Computed values

Compound & System & Functional & Remark & Result \\
\hline
Si$_{36}$N$_{22}$C$_{28}$H$_{54}$ model of a-SiCN:H at 39 at% H & reaction Si-H + H2S → Si-SH + H2 of one molecule with one Si-H bond, at one 1.49 Å bond picked as typical, with the attacked Si bonded to H at 1.49, N at 1.73, N at 1.78 and C at 1.95 Å, and the leaving H to 1 Si & transition-state theory on r2SCAN+rVV10 & not checked against measurements; the glass is a bond-switching model; may be several orders of magnitude too high; no tunnelling or back reaction & log10 of the rate constant in s⁻¹ (once the molecule is beside the bond, 25 °C) -26.1; log10 of the rate per bond in s⁻¹ (in equilibrium with the gas at 1 bar, 25 °C) -26.2 \\
borophosphosilicate glass (BPSG) with 3 B and 2 P atoms per 14 Si atoms (Si$_{28}$B$_{6}$P$_{4}$O$_{75}$ cell) & reaction B-O + HF → B-F + H-O of one molecule with one B-O bond, for cleavage of one typical 1.35 Å bond between the B under attack (bound to 3 O) and the departing O (bound to 1 B and 1 Si, bond angle 142°) & transition-state theory on r2SCAN+rVV10 & not checked against measurements; the glass is a bond-switching model; may be several orders of magnitude too high; the highest of 2 saddles; no tunnelling or back reaction & log10 of the rate constant in s⁻¹ (once the molecule is beside the bond, 25 °C) -7.1; log10 of the rate per bond in s⁻¹ (in equilibrium with the gas at 1 bar, 25 °C) -7.2 \\
gas-phase reaction SiCl2(CH3)2 → SiCl(CH2)(CH3) + HCl & - & transition-state theory on CCSD(T)//PBE0-D3(BJ) with Lindemann falloff & the same calculation in ωB97M-V missed its lab check on main-group rates & log10 of the rate constant in s⁻¹ (300 °C, in 100 Pa of N2) -16.1 \\
gas-phase reaction Al(CH3CH(CH2)CH3)Cl2 → AlHCl2 + CH3C(CH2)CH3 & - & transition-state theory on r2SCAN-D4//PBE0-D3(BJ) with Lindemann falloff & the same calculation in ωB97M-V missed its lab check on main-group rates; the saddle lies below the separated products & log10 of the rate constant in s⁻¹ (300 °C, in 100 Pa of N2) 2.9 \\